## Ba2BeSiO2N2 (C2)
hybrid DFT (HSE06) results
theoretical smallest valence-to-conduction band separation at the same k-point: 4.28 eV